When Sn2BiSb3Te8 (Pm) is calculated with r2SCAN, the mean distance from Sn to its 6 nearest neighbours is 3.112 Å.
We ran PBEsol on SnSiGe2O8 (Imm2) and found that its mean distance from Sn to its 6 nearest neighbours is 2.020 Å.
When zinc metastannate (ZnSnO3) (C2/m) is calculated with PBE, the mean distance from Sn to its 6 nearest neighbours is 2.128 Å.
We ran r2SCAN+D3(BJ) on HfSnSeS3 (C2/m) and found that its mean distance from Sn to its 6 nearest neighbours is 2.615 Å and its mean distance from Hf to its 6 nearest neighbours is 2.579 Å.